| crystal | system | functional | remark | lower limit of log10 of the uptake rate on TiN(100) over that on SiO2 (250 °C) | lower limit of log10 of the uptake rate on TiN(100) over that on SiO2 (350 °C) | upper limit of log10 of the uptake rate on TiN(100) over that on SiO2 (250 °C) | upper limit of log10 of the uptake rate on TiN(100) over that on SiO2 (350 °C) |
|---|---|---|---|---|---|---|---|
| uncovered TiN(100) compared with amorphous SiO2 having an OH density of 4.1 nm⁻² | initial uptake of (1-ethyl-1,4-cyclohexadiene)(ethylbenzene)ruthenium after the inhibitor pyridine (100 Pa; a layer with a one-molecule gap in each cell wherever it stays), precursor gas at 10 Pa | transition-state theory on optB88-vdW//r2SCAN+rVV10 (no better than guessing on published processes) | r2SCAN+rVV10 missed its lab check on sticking probabilities; first steps on ideal surfaces, not a film's selectivity; one patch of a glass that a learned potential made; the limits are for a further step that takes 1 s or no time; the reference surface relaxed to a lower form; the slab has a lower form; this approach missed its lab check on selectivity; uptake on SiO2 is rough; uptake on TiN(100) may be too low | -40.1 | -34.5 | -35.5 | -28.6 |